First-principles data

otherwise H-terminated Si(001)-2×1, band of the Si-H stretch of SiH bonded to three Si (2 modes per cell) at the reacting site after the step Cl* + H* → HCl(g) (with one atom from each of two neighbouring top atoms that aren't dimerised (SiH-Cl and SiH-H); each site atom also has an outer H), 2.4 nm² per periodic cell | r²SCAN+rVV10 (remark: the product may have lower forms) | harmonic wavenumber (intensity-weighted mean) 2153 cm-1 | anharmonic wavenumber (Morse estimate) 2073 cm-1 | harmonic wavenumber with D in place of H 1549 cm-1
hydroxylated monoclinic HfO2(-111) slab carrying 2.3 bridging and 2.3 terminal OH groups per square nanometer, band of the antisymmetric deformation of CH3 bonded to Si (6 modes per cell) at the reacting site after the step O-H* + SiMe3Cl → O-SiMe3* + HCl, 1.3 nm² per periodic cell | rev-vdW-DF2 (remark: such values missed their lab check in r2SCAN+rVV10; the product may have lower forms) | harmonic wavenumber (intensity-weighted mean) 1416 cm-1
α-cristobalite SiO2(101) at a coverage of 4.9 NH2 nm⁻², band of the symmetric N-H stretch of hydrogen-bonded NH2 bonded to Si (one mode per cell) at the reacting site after the step N-H* + Hf(NEtMe)4 → N-Hf(NEtMe)3* + HNEtMe, 1.6 nm² per periodic cell | DFT-PBEsol (remark: such values missed their lab check in r2SCAN+rVV10; one of several forms of this termination; the product may have lower forms) | harmonic wavenumber 3260 cm-1
β-phase Si3N4 (0001) surface with areal densities of 6.0 NH2/nm² and 6.0 NH/nm², loss peak (mostly the Mo-N stretch of N bonded to Mo and Si) in the infrared difference spectrum (after less before, reacting groups only, field normal to the surface, 20 cm-1 line width) of the step N-MoCl4* + NH3 → N-MoCl3(NH2)* + HCl (earlier: MoCl5 binds at N-H and loses Cl as HCl; one surface proton had also moved), 1.5 nm² per periodic cell | r²SCAN+rVV10 (remark: such values missed their lab check in r2SCAN+rVV10; the product may have lower forms) | harmonic wavenumber 1094 cm-1
alpha-alumina, O_i–C_Al, charge -3, C1 symmetry, local vibrational mode: the 3rd highest of 3 | HSE06 at r²SCAN's lattice (remark: its lab check passed, but had no case like this) | harmonic wavenumber 1023 cm-1